hydroxylated monoclinic HfO2(-111), with 2.3 terminal OH and 2.3 bridging OH per nm², Hf atom (in HHfI2O; bonded to O and 2 I, and to 3 O of the surface) of the adsorbed product of the step O-HfI3* + H2O → O-HfI2(OH)* + HI (earlier: HfI4 binds at O-H and loses I as HI), coverage 0.76 per nm² / r2SCAN ΔSCF on r2SCAN+rVV10 geometries (remark: its lab check passed, but had no case like this; the product may have lower forms; less sure for a transition metal in a compound) / ΔEB(Hf 4f7/2) relative to the substrate line 0.54 eV / initial-state Hf 4f7/2 chemical shift referenced to the substrate signal 0.63 eV / final-state contribution to the Hf 4f7/2 core-level shift relative to the substrate peak -0.09 eV
(0001) face of SiC (4H polytype) bearing one OH per uppermost Si atom, Hf atom (in C8H25HfN4; bonded to 4 N, and to O of the surface) of reacted Hf(NMe2)4 (turned into C8H25HfN4 (with H from the slab, on O)), coverage 1.02 per nm² / PBEsol ΔSCF on r2SCAN+rVV10 geometries (remark: not checked against measurements; an idealized termination; other products may be lower; less sure for a transition metal in a compound) / ΔBE(Hf 4f7/2) vs. Hf bound to 4 N in Hf(NMe2)4(g) 0.56 eV
gaseous tetrakis(tert-butoxo)hafnium (Hf(OtBu)4), Hf atom (bonded to 4 O), isolated molecule / RPBE ΔSCF on r2SCAN+rVV10 geometries (remark: its lab check passed, but lacked some of these elements; less sure for a transition metal in a compound) / shift in Hf 4f7/2 core ionisation energy relative to hafnium attached to 4 Cl in HfCl4 gas -3.13 eV
(100)-oriented Si0.5Ge0.5 in the 2×1 dimer reconstruction with one chemisorbed H at every dimer atom, Hf atom (bonded to H and 4 Br) of intact adsorbed HfBr4, coverage 0.82 per nm² / r2SCAN ΔSCF on r2SCAN+rVV10 geometries (remark: not checked against measurements; one random arrangement of the alloy; less sure, as electrons probably drifted into a level that the hole pulls down; less sure for a transition metal in a compound) / shift in Hf 4f7/2 core ionisation energy relative to hafnium attached to 4 Br in HfBr4 gas -1.76 eV / final-state contribution to the Hf 4f7/2 core-level shift relative to Hf bonded to 4 Br in gas-phase HfBr4 -1.40 eV
hydroxylated α-Al2O3(0001) surface with 15.3 bridging OH groups per nm², Hf atom (in C13H17HfO; bonded to O and 6 C, and to 3 O of the surface) of the adsorbed product of the step O-H* + Hf(MeCp)2Me(OMe) → O-Hf(MeCp)2(OMe)* + CH4, coverage 0.73 per nm² / HSE06 ΔSCF on r2SCAN+rVV10 geometries (remark: not checked against measurements; the product may have lower forms; less sure for a transition metal in a compound) / core-level Hf 4f7/2 binding-energy shift (relative to Hf bonded to O and 11 C in gaseous Hf(MeCp)2Me(OMe)) -0.70 eV
silanol-terminated SiO2 (α-cristobalite, (101) face) with 4.9 single ≡Si–OH sites per nm², Hf atom (in ClH2HfO2; bonded to 2 O and Cl, and to 2 O of the surface) of the adsorbed product of the step O-HfCl2(OH)* + H2O → O-HfCl(OH)2* + HCl (earlier: HfCl4 binds at O-H and loses Cl as HCl, then H2O replaces the grafted group's Cl with OH, releasing HCl), coverage 0.61 per nm² / HSE06 ΔSCF on r2SCAN+rVV10 geometries (remark: not checked against measurements; the product may have lower forms; less sure for a transition metal in a compound) / shift in Hf 4f7/2 core ionisation energy relative to hafnium attached to 4 Cl in HfCl4 gas -1.14 eV
Si(100)(2×1) with 0.5 ML OH and 0.5 ML H paired on each dimer, with OH confined to one side of the row, Hf atom (bonded to 4 I, and to O of the surface) of intact adsorbed HfI4, coverage 0.85 per nm² / r2SCAN ΔSCF on r2SCAN+rVV10 geometries (remark: not checked against measurements; less sure, as electrons probably drifted into a level that the hole pulls down; less sure for a transition metal in a compound) / shift in Hf 4f7/2 core ionisation energy relative to hafnium attached to 4 I in HfI4 gas -1.73 eV / final-state contribution to the Hf 4f7/2 core-level shift relative to Hf bonded to 4 I in gas-phase HfI4 -1.18 eV
β-Si3N4(10-10) (4.5 NH2/nm², 4.5 NH/nm²), Hf atom (bonded to 4 Cl, and to 2 N of the surface) of intact adsorbed HfCl4, coverage 0.76 per nm² / r2SCAN ΔSCF on r2SCAN+rVV10 geometries (remark: not checked against measurements; less sure for a transition metal in a compound) / shift in Hf 4f7/2 core ionisation energy relative to hafnium attached to 4 Cl in HfCl4 gas -3.14 eV / Hf 4f7/2 CLS in the initial-state approximation, relative to Hf bonded to 4 Cl in an isolated HfCl4 molecule -2.09 eV / final-state contribution to the Hf 4f7/2 core-level shift relative to Hf bonded to 4 Cl in gas-phase HfCl4 -1.05 eV
Ru(0001) surface with a 1/4 ML p(2×2) oxygen adlayer in hcp hollow sites, Hf atom (bonded to 4 O, and to O and Ru of the surface) of intact adsorbed Hf(OMe)4, coverage 0.99 per nm² / RPBE ΔSCF on r2SCAN+rVV10 geometries (remark: not checked against measurements; less sure for a transition metal in a compound) / core-level Hf 4f7/2 binding-energy shift (relative to Hf bonded to 4 O in gaseous Hf(OMe)4, after adding the adsorbate-free surface's work function) -0.85 eV
pristine Al(111), Hf atom (bonded to 4 Cl, and to 3 Al of the surface) of intact adsorbed HfCl4, coverage 0.91 per nm² / PBEsol ΔSCF on r2SCAN+rVV10 geometries (remark: not checked against measurements; less sure for a transition metal in a compound) / Hf 4f7/2 binding energy shift relative to Hf bonded to 4 Cl in gas-phase HfCl4, with the work function of the adsorbate-free surface added -4.11 eV
bare wurtzite ZnO(10-10), Hf atom (in C6H18HfN3; bonded to 3 N, and to 2 O of the surface) of the adsorbed product of the step Hf(NMe2)4 → Hf(NMe2)3* + NMe2*, coverage 0.75 per nm² / PBEsol ΔSCF on r2SCAN+rVV10 geometries (remark: not checked against measurements; the product may have lower forms; less sure for a transition metal in a compound) / ΔBE(Hf 4f7/2) vs. Hf bound to 4 N in Hf(NMe2)4(g) 1.00 eV
pristine RuAl(110), Hf atom (bonded to 4 I, and to 2 Ru and 2 Al of the surface) of intact adsorbed HfI4, coverage 1.00 per nm² / RPBE ΔSCF on r2SCAN+rVV10 geometries (remark: not checked against measurements; partly dissociated, with a bond stretched by over 18%; less sure for a transition metal in a compound) / Hf 4f7/2 binding energy shift relative to Hf bonded to 4 I in gas-phase HfI4, with the work function of the adsorbate-free surface added -3.02 eV
bare Rh(111), Hf atom (bonded to 4 N, and to 3 Rh of the surface) of intact adsorbed Hf(NMe2)4, coverage 1.01 per nm² / PBEsol ΔSCF on r2SCAN+rVV10 geometries (remark: not checked against measurements; less sure for a transition metal in a compound) / core-level Hf 4f7/2 binding-energy shift (relative to Hf bonded to 4 N in gaseous Hf(NMe2)4, after adding the adsorbate-free surface's work function) 0.25 eV
clean (-111)-oriented monoclinic ZrO2 surface, Hf atom (bonded to 4 N, and to 2 O of the surface) of intact adsorbed Hf(NEtMe)4, coverage 0.75 per nm² / r2SCAN ΔSCF on r2SCAN+rVV10 geometries (remark: not checked against measurements; less sure for a transition metal in a compound) / hafnium 4f7/2 photoemission binding-energy shift ΔEb, referenced to Hf bound to 4 N in tetrakis(ethylmethylamino)hafnium gas 0.35 eV / initial-state part of the Hf 4f7/2 shift (relative to Hf bonded to 4 N in gaseous Hf(NEtMe)4) 1.28 eV / final-state (screening) part of the Hf 4f7/2 shift (relative to Hf bonded to 4 N in gaseous Hf(NEtMe)4) -0.93 eV
pristine Mo(110), Hf atom (bonded to 4 I, and to 4 Mo of the surface) of intact adsorbed HfI4, coverage 0.89 per nm² / PBEsol ΔSCF on r2SCAN+rVV10 geometries (remark: not checked against measurements; partly dissociated, with a bond stretched by over 18%; less sure for a transition metal in a compound) / Hf 4f7/2 binding energy shift relative to Hf bonded to 4 I in gas-phase HfI4, with the work function of the adsorbate-free surface added -3.21 eV